orthorhombic Ga5AlP2As4 (Pmm2, No. 25) (+1.8% shear, axes [010] and [001]) was studied in DFT (PBEsol), where its hole eff. mass (directional harmonic avg.) equals 0.155 m_0, its E_strain equals 1.256 meV per atom and its tangential stress equals 1.035 GPa.

orthorhombic Sc2AgZn (Cmcm, No. 63) was studied in DFT (r2SCAN), where its unit-cell edge length a equals 6.743 Å, its b lattice parameter equals 9.593 Å, its c-axis lattice parameter equals 4.777 Å, its calculated density equals 5.657 g/cm^3 and its average nearest-neighbour interatomic distance equals 2.884 Å.

Within hybrid DFT (HSE06), cubic CsBaHgBi (F-43m, No. 216) (lattice fixed to that of RbBaHgBi) is found to have a conduction-band effective mass of 0.17 m_0.

Within DFT-LDA, tetragonal ordered Ge0.2Si0.8 (I4_1/amd, No. 141) is found to have a computed lowest direct band-gap energy E_dir of 0.342 eV.

Within DFT (r2SCAN), Sn7S6Se (R-3) (+2.25% biaxial strain in the (11-20) plane) is found to have an E_strain of 6.294 meV per atom and an avg. in-plane stress (+ = tension) of 1.673 GPa.

Within PET-OMAD-S (machine-learned potential), tetragonal Ga3AsBi2 (P4/mmm, No. 123) (remark: without LO-TO splitting) is found to have a highest phonon wavenumber at q = 0 (without LO–TO splitting) of 129 cm-1.

orthorhombic WSeS (tungsten sulfide selenide) (Imm2, No. 44) was studied in GFN1-xTB (tight binding) (remark: doubtful: it relaxed to a cell whose proportions differ from the given one's by over 8%), where its E_rel (reference: C2/m ordering, 65% unlike pairs) equals 0.211 meV per atom.

ThCu2Sb2 (P-3m1) (+2.25% biaxial strain in the (0001) plane) was studied in DFT (r2SCAN), where its density of states N(E) averaged over approximately EF ± 0.2 eV equals 0.072 states/eV per atom, its E_strain equals 12.65 meV per atom and its avg. in-plane stress (+ = tension) equals 3.777 GPa.

tetragonal Y3PdMg2 (P4/mmm, No. 123) was studied in PET-OMat-S (machine-learned potential), where its mean atomic volume equals 25 Å³ per atom.

Within TPSS, trigonal Pb3Mg3SSe5 (P3m1, No. 156) is found to have a computed E_gap of 0.6 eV.

monoclinic KLaRu2O6 (C2/m, No. 12) was studied in PBEsol+DMFT, where its largest long-lived d-shell local moment in the paramagnetic state equals 1.565 μB and its maximum instantaneous local moment of a d shell equals 1.983 μB.

monoclinic Ba2Ge2AsP3 (C2, No. 5) (-1.6% [001] uniaxial strain) was studied in PET-OMat-S (machine-learned potential), where its mean atomic volume equals 27 Å³ per atom.